Calculated properties

Q: What does HSE06 ΔSCF on r²SCAN+rVV10 geometries give for a surface Zn atom (bonded to 2 O and F, and to Cl of the adsorbate; 1.2 Å below the adsorbate-free surface's top heavy atom) beside reacted SiMe3Cl (split into C3H9Si (on F) and Cl (on Zn)) on fluorinated wurtzite ZnO(10-10), with 11.9 F per nm² (coverage 0.75 per nm²) (remark: its lab check passed, but had no case like this; the surface is metastable, as it has a lower form; its calibration, in a metal, may not carry over; other products may be lower)?
A: The BE(Zn 2p3/2) relative to E<sub>vac</sub> of the surface prior to adsorption (single-line experimental calibration) is 1028.37 eV.